r2SCAN predicts that LaNiPdSbAs [P4/nmm, tetragonal] has an interband imaginary permittivity ε″ at 3 eV of 11 and an interband imaginary permittivity ε″ at 5 eV of 7.4.
r2SCAN predicts that Sr₂CaAg₂ intermetallic [P4/mbm, tetragonal] has an interband imaginary permittivity ε″ at 3 eV of 3.1 and an interband imaginary permittivity ε″ at 5 eV of 2.1.
r2SCAN predicts that HfTa₅Mn₆ intermetallic [Cmmm, orthorhombic] has an interband imaginary permittivity ε″ at 3 eV of 30 and an interband imaginary permittivity ε″ at 5 eV of 14.
r2SCAN predicts that the nickel antimonide Ni₃Sb₂ [Ibam, orthorhombic] has an interband imaginary permittivity ε″ at 0.5 eV of 56, an interband imaginary permittivity ε″ at 0.75 eV of 55, an interband imaginary permittivity ε″ at 1 eV of 52, an interband imaginary permittivity ε″ at 1.25 eV of 39, an interband imaginary permittivity ε″ at 1.5 eV of 32 and an interband imaginary permittivity ε″ at 2 eV of 22.
r2SCAN gives Sr₂Pt₃ZnSn₄ intermetallic [P4̄m2, tetragonal] an interband imaginary permittivity ε″ at 3 eV of 5.7 and an interband imaginary permittivity ε″ at 5 eV of 7.1.
r2SCAN predicts that SrAuZn2Al [I4mm] has an interband imaginary permittivity ε″ at 0.5 eV of 37, an interband imaginary permittivity ε″ at 0.75 eV of 29, an interband imaginary permittivity ε″ at 1 eV of 40, an interband imaginary permittivity ε″ at 1.25 eV of 43, an interband imaginary permittivity ε″ at 1.5 eV of 31 and an interband imaginary permittivity ε″ at 2 eV of 17.
r2SCAN predicts that Ca₃InAs₂N [Immm, orthorhombic] has an interband imaginary permittivity ε″ at 0.5 eV of 4.0, an interband imaginary permittivity ε″ at 0.75 eV of 3.6, an interband imaginary permittivity ε″ at 1 eV of 3.2, an interband imaginary permittivity ε″ at 1.25 eV of 3.4, an interband imaginary permittivity ε″ at 1.5 eV of 4.0 and an interband imaginary permittivity ε″ at 2 eV of 3.5.
r2SCAN gives Ba₂Cu₅Al₅ intermetallic [Amm2, orthorhombic] an interband imaginary permittivity ε″ at 0.5 eV of 76, an interband imaginary permittivity ε″ at 0.75 eV of 47, an interband imaginary permittivity ε″ at 1 eV of 33, an interband imaginary permittivity ε″ at 1.25 eV of 25, an interband imaginary permittivity ε″ at 1.5 eV of 26 and an interband imaginary permittivity ε″ at 2 eV of 25.